r²SCAN gives Si: silicon with 2 O and 1 H added, in charge state −1, structure 291cc4 an E_rel (start = 0) of -1.03 eV.